Computed values

crystal; space group; case; method; remark; result
Co(CO)4 adsorbed on the N(CH3)2-precovered Si-terminated CoSi2(111) surface (2.7 N(CH3)2/nm²); -; 1.12 nm² of surface per periodic cell; RPBE//rev-vdW-DF2; the same calculation in rev-vdW-DF2 missed its lab check on clean surfaces; "adsorption energy (negative if bound) 0.00 eV; change in adsorption energy from the clean surface (positive if weaker) 0.58 eV"
near-interface C dangling bond backed by three Si, SiO2 on the polar faces of 4H-SiC, model 2; -; 0.8 Å into the 4H-SiC from interface 2, the C face, (000-1), of 4H-SiC against SiO2, total charge 0, reaction: C• + H2 → C-H + H; r2SCAN meta-GGA; "one path at one site in one model; only H's modes are counted; the same calculation in HSE06 missed its lab check"; "zero-point correction to the forward barrier (with hydrogen) -0.111 eV; zero-point correction to the forward barrier (with deuterium) -0.079 eV; zero-point correction to the reverse barrier (with hydrogen) -0.083 eV; zero-point correction to the reverse barrier (with deuterium) -0.058 eV; zero-point correction to the reaction energy (with hydrogen) -0.029 eV; zero-point correction to the reaction energy (with deuterium) -0.020 eV"
breakdown of SiH3SiH2 already adsorbed on Si/Ti-terminated Ti5Si3(0001) into SiH3* and SiH2*; -; -; rev-vdW-DF2; "the program warned about an electronic state; an earlier saddle may be higher"; "Si-Si distance in the transition state (breaking bond) 4.28 Å; magnitude of the transition state's imaginary frequency (rigid slab) 66 cm-1; net Bader charge on the adsorbate in the transition state -0.95 e; zero-point correction to the forward barrier -0.06 eV"
bare rutile TiO2(110); -; ordered monolayer of the carboxylic acid C13H23F3O2 (R-COOH → RCOO* + H*, R = 12,12,12-trifluorododecyl, H* on a surface anion), 3.49 molecules per nm², 2 per cell; rev-vdW-DF2; "this kind of calculation missed its lab check; sensitive to the slab's thickness; such tilts were far too large"; mean tilt of the tails from the surface normal 49.5 degrees
AlH(CH3) adsorbate on Al/Sc-terminated Al3Sc(111) with a preadsorbed Me-amd density of 2.5 nm⁻²; -; 2.03 nm² cell, Me-amd: N,N'-dimethylacetamidinate; r2SCAN+rVV10//rev-vdW-DF2; "the same calculation in rev-vdW-DF2 missed its lab check on clean surfaces; an adsorbed state may be short-lived; the clean surface's cell may differ in width"; change in adsorption energy from the clean surface (positive if weaker) 0.13 eV
amorphous In-Ga-Zn oxide (In:Ga:Zn = 4:1:1); -; "O atom (bonded to 3 In; to 4 In without the defect; 3.24 Å from the defect) at an O vacancy with one H 3.5 Å away (charge -1; as H on metal; the missing O was bonded to 2 In and 1 Ga; the metals nearest to the vacant site are In at 1.7 Å, In at 1.8 Å, In at 2.1 Å, In at 3.0 Å and In at 3.6 Å)"; r2SCAN meta-GGA; "not checked against measurements; a learned potential made the glass; it may ionize in a larger cell; metals trap two of the electrons, and in HSE06 such forms are almost never as stable as charge +1; without the cell's charged background, about 0.2 eV higher per unit of positive charge; with the core hole its sign may differ"; "initial-state O 1s binding-energy shift (relative to its element's mean in the defect-free film) -0.46 eV; initial-state O 1s binding-energy shift (relative to the same atom without the defect) -0.19 eV"
amorphous indium-gallium oxide (1:1 In:Ga); -; "O atom (of a hydroxyl; neighbours Ga at 1.95 Å (which has 5 O), In at 2.16 Å (5 O); H at 0.975 Å; 0.98 Å from the defect) at interstitial H (charge +1; as a hydroxyl; nearest metals Ga at 2.4 Å, Ga at 2.4 Å, In at 2.8 Å, In at 2.9 Å and Ga at 3.0 Å)"; r2SCAN meta-GGA; "not checked against measurements; a learned potential made the glass; includes a lasting rearrangement of the glass; without the cell's charged background, about 0.2 eV higher per unit of positive charge; with the core hole its sign may differ"; "initial-state O 1s binding-energy shift (relative to its element's mean in the defect-free film) 0.54 eV; initial-state O 1s binding-energy shift (relative to the same atom without the defect) 0.87 eV"
gas-phase ligand exchange SiH(N(CH3)2)3 + AlCl3 → SiHCl(N(CH3)2)2 + Al(N(CH3)2)Cl2; -; -; collision-limit rate theory on PW6B95-D3(BJ)//ωB97X-D3(BJ); "not checked against measurements; no saddle was found, and the real rate may be far lower; the pair may be trapped as a complex; a second search found a slower path, over a saddle"; "log10 of an upper bound on the rate constant in cm³ molecule⁻¹ s⁻¹ (100 °C, high-pressure limit) -9.8; log10 of an upper bound on the rate constant in cm³ molecule⁻¹ s⁻¹ (200 °C, high-pressure limit) -9.7; log10 of an upper bound on the rate constant in cm³ molecule⁻¹ s⁻¹ (300 °C, high-pressure limit) -9.6; log10 of an upper bound on the rate constant in cm³ molecule⁻¹ s⁻¹ (400 °C, high-pressure limit) -9.6"
a-InGaZnO4 obtained at a quenching rate of 270 K ps⁻¹; -; "O atom (neighbours Zn at 1.93 Å (which has 4 O), Zn at 2.09 Å (4 O), In at 2.18 Å (4 O), In at 2.23 Å (6 O); 3.15 Å from the defect) at an O vacancy (charge 0; the missing O was bonded to 2 In and 1 Ga; nearest metals In at 1.7 Å, In at 1.8 Å, Ga at 2.4 Å, Ga at 3.5 Å and In at 3.7 Å)"; r2SCAN with half a core hole; "such values missed their lab check; a learned potential made the glass; includes a lasting rearrangement of the glass"; "shift of the onset of the O K-edge absorption (relative to the same atom without the defect) -0.32 eV; shift of the centroid of the O K-edge absorption (relative to the same atom without the defect) 0.20 eV"
amorphous indium-gallium oxide (2:1 In:Ga); -; "Ga atom (bonded to 4 O; 3.36 Å from the defect) at an O vacancy with one H 4.4 Å away (charge +1; as H on metal; the missing O was bonded to 1 In and 2 Ga; the metals nearest to the vacant site are Ga at 2.1 Å, Ga at 2.5 Å, In at 2.7 Å, In at 3.1 Å and Ga at 3.2 Å)"; LAK on r2SCAN geometries; "such values missed their lab check; a learned potential made the glass; the sign means little, as η is near 1"; quadrupole coupling C_Q of ⁷¹Ga 17.2 MHz
wurtzite GaN; P63mc; Ca on Ga's site next to Sc on Ga's site, charge 0, spin 1/2, about C1 symmetry, nucleus: Sc with 4 N at 2.01 to 2.08 Å, part of the defect, 4.9 Å from the atom with the most spin; PBEsol on HSE06 geometries; not checked against measurements; quadrupole coupling eQVzz/h of ⁴⁵Sc 9.04 MHz
amorphous indium-gallium oxide (1:5 In:Ga); -; "O atom (bonded to 1 In and 2 Ga; 3.05 Å from the defect) at interstitial H (charge -1; as H on metal; nearest metals Ga at 1.5 Å, Ga at 3.0 Å, Ga at 3.0 Å, Ga at 3.2 Å and Ga at 3.3 Å)"; HSE06 on r2SCAN geometries; "such values missed their lab check; a learned potential made the glass; usually not the lowest form at this charge"; quadrupole coupling C_Q of ¹⁷O 5.97 MHz
Si(110) terminated with one H per outermost Si atom; -; etch step (*Si)(*SiH)2Si(OH) + OH(g) → (*SiH)2Si(OH)2 + *Si• (OH• breaking the Si-Si back bond), simulation cell with a 1.25 nm² cross-section parallel to the surface; r2SCAN+rVV10; -; zero-point correction to the reaction energy (from the separated reactants to the product) 0.13 eV
Ge; Fd-3m, No. 227; periodically ordered alloy containing 1 C_Ge per 16 Ge lattice sites, cell formula Ge15C, SG F-43m, charge 0, shear plane (111), shear direction [11-2], other σij = 0; r2SCAN meta-GGA; -; "true shear stress (at 21% shear strain) 5.82 GPa; true shear stress (at 24.5% shear strain) 5.99 GPa; true shear stress (at 28% shear strain) 6.05 GPa; true shear stress (at 31.5% shear strain) 5.93 GPa; true shear stress (at 35% shear strain) 5.69 GPa"
an adatom of Ni on free-standing monolayer arsenene (buckled honeycomb); -; -; r2SCAN+rVV10; not checked against measurements; formation energy when neutral (from fcc Ni) 1.41 eV
rutile SnO2; -; N–Nb complex (N_O–Nb_Sn), charge 0, Cs symmetry, local vibrational mode: the only one, mainly a stretch of Nb-N; r2SCAN meta-GGA; its lab check passed, but had no case like this; isotope shift of the harmonic wavenumber (¹⁵N in place of ¹⁴N at the defect's N) -23.2 cm-1